KBiTe2 (R-3m, no. 166) (temperature: 300 K) was studied in r²SCAN+rVV10, where its frequency below which heat is carried in 100 nm grains (50%) equals 47 cm-1 and its frequency below which heat is carried in 100 nm grains (90%) equals 99 cm-1.

Within r²SCAN, CrB-type ThCo is found to have a plasma energy (a) of 6.0 eV, a plasma energy (b) of 4.0 eV and a plasma energy (c) of 6.0 eV.

Within r²SCAN and r²SCAN+rVV10, InPSe3S (P1, no. 1) is found to have a highest polar longitudinal frequency of 537 cm-1.

HgCdO2 (C2/m) (at 300 K) was studied in r²SCAN, where its median speed (heat carriers along the worst direction) equals 1.3 km/s and its median lifetime (heat carriers along the worst direction) equals 25 ps.

Y2Hf2O5S2 (I4/mmm, no. 139) was studied in r²SCAN, where its mean longitudinal polar phonon equals 61 meV.

AgVP2S6 (P2/c, no. 13) was studied in r²SCAN+rVV10 and PBEsol+U, where its highest polar longitudinal frequency equals 653 cm-1.

Within r²SCAN, Ba3Sr2Si2N6 (C2/c, no. 15) (temperature: 600 K) is found to have a lattice thermal conductivity within one 100 nm grain (a) of 1.2 W/(m K), a lattice thermal conductivity within one 100 nm grain (b) of 0.99 W/(m K) and a lattice thermal conductivity within one 100 nm grain (c) of 1.1 W/(m K).

CaZrO3 (R-3) (at 600 K) was studied in r²SCAN, where its median free path (heat carriers) equals 28 nm, its median speed (heat carriers) equals 3.5 km/s and its median lifetime (heat carriers) equals 6.6 ps.

Within r²SCAN, CaNb2O6 (Pbcn, no. 60) is found to have a rms displacement at 298 K (Ca, a) of 0.082 Å, a rms displacement at 298 K (Ca, b) of 0.090 Å, a rms displacement at 298 K (Ca, c) of 0.081 Å, a rms displacement at 298 K (Nb, a) of 0.065 Å, a rms displacement at 298 K (Nb, b) of 0.069 Å and a rms displacement at 298 K (Nb, c) of 0.061 Å.

Within r²SCAN + SOC, electrons in ZnSiSb2 (I-42d) (remark: The undoped crystal's own electrons and holes change the coefficient by 10 μV/K or more up to 10¹⁹ per cm³ at 900 K, and the second set's often at heavier doping and lower temperature too. Those values hang on the gap, and on giving electrons and holes the same relaxation time. r2SCAN usually makes a gap too narrow. HSE06 gives these bands a gap of 1.02 eV) is found to have a highest power factor over relaxation time (300 K) of 23 ×10¹⁰ W/(m K² s), a highest power factor over relaxation time (600 K) of 69 ×10¹⁰ W/(m K² s) and a highest power factor over relaxation time (900 K) of 120 ×10¹⁰ W/(m K² s).

Free carriers (electrons) in CdBeTe2 (I-42d, no. 122) was studied in r²SCAN + SOC, where its Seebeck coefficient at 600 K (doping 1e+18 per cm³) equals -586 μV/K, its Seebeck coefficient at 600 K (doping 1e+19 per cm³) equals -390 μV/K, its Seebeck coefficient at 600 K (doping 1e+20 per cm³) equals -217 μV/K and its Seebeck coefficient at 600 K (doping 1e+21 per cm³) equals -94 μV/K.

Electrons in Sr3SeO6 (P21/c) was studied in HSE06 + SOC, where its highest power factor over relaxation time (with a coefficient of at least 100 microvolt per K, 300 K) equals 10 ×10¹⁰ W/(m K² s).

Within r²SCAN, Ca3HfZr2N6 (C2/m, no. 12) is found to have a rms displacement at 298 K (Zr, a) of 0.059 Å, a rms displacement at 298 K (Zr, b) of 0.059 Å, a rms displacement at 298 K (Zr, c) of 0.060 Å, a rms displacement at 298 K (N, a) of 0.065 Å, a rms displacement at 298 K (N, b) of 0.066 Å and a rms displacement at 298 K (N, c) of 0.065 Å.

Bi3InSe6 (R3m) was studied in r²SCAN+rVV10, where its rms displacement at 298 K (Bi, c) equals 0.131 Å, its rms displacement at 298 K (Bi, perpendicular to c) equals 0.101 Å, its rms displacement at 298 K (In, c) equals 0.152 Å, its rms displacement at 298 K (In, perpendicular to c) equals 0.118 Å, its rms displacement at 298 K (Se, c) equals 0.118 Å and its rms displacement at 298 K (Se, perpendicular to c) equals 0.103 Å.

Within r²SCAN, La3BeAlS7 (P63) (at 600 K) is found to have a cubic forces at classical thermal displacements percent of harmonic of 26, a four phonon percent of heat carrying phonons scattering of 9 and a tunnelling percent of conductivity of 26.

Within r²SCAN + SOC, electrons in ZnIn3AsSe4 (P1) is found to have a Seebeck coefficient at 900 K (doping 1e+18 per cm³) of -379 μV/K, a Seebeck coefficient at 900 K (doping 1e+19 per cm³) of -194 μV/K and a Seebeck coefficient at 900 K (doping 1e+20 per cm³) of -70 μV/K.

Li4PbO4 (Cmcm, no. 63) (temperature: 300 K) was studied in r²SCAN, where its lattice thermal conductivity equals 7.9 W/(m K), its isotopically pure lattice thermal conductivity equals 8.0 W/(m K), its lattice thermal conductivity in 100 nm grains equals 4.4 W/(m K), its lattice thermal diffusivity equals 2.8 mm²/s, its isochoric heat capacity equals 2.83 MJ/(m³ K) and its heat capacity weighted anharmonic linewidth percent of frequency equals 1.8.

Within r²SCAN, wurtzite-derived Zn2PN3 is found to have a specific heat at 300 K of 0.493 J/(g K).

ZnGe2F6 (C2/c) was studied in r²SCAN+rVV10 and r²SCAN, where its strongest infrared line equals 388 cm-1, its strongest infrared line's intensity equals 463 km/mol, its total infrared intensity equals 2214 km/mol and its highest polar longitudinal frequency equals 630 cm-1.

Sr3(BO3)P (P6_3/mmc, no. 194) was studied in r²SCAN (remark: without LO-TO splitting), where its top optical phonon equals 1255 cm⁻¹.

Within r²SCAN+U+rVV10, MgCr2F12 (P-1, no. 2) (remark: without LO-TO splitting) is found to have a top optical phonon of 778 cm⁻¹.

Within r²SCAN+rVV10, ordered MgTe0.75S0.25 (Pmm2, no. 25) is found to have a nearest neighbours (Mg–S) of 2.47 Å and a nearest neighbours (Mg–Te) of 2.76 Å.

Within r²SCAN, MgZrN2 (Pnma, no. 62) is found to have a rms displacement along one axis at 0 K (Mg) of 0.050 Å, a rms displacement along one axis at 0 K (Zr) of 0.032 Å and a rms displacement along one axis at 0 K (N) of 0.053 Å.

Within r²SCAN, Tb4N2Se3 (C2/m, no. 12) (temperature: 300 K) is found to have a median free path (heat carriers) of 35 nm, a median speed (heat carriers) of 2.1 km/s and a median lifetime (heat carriers) of 16 ps.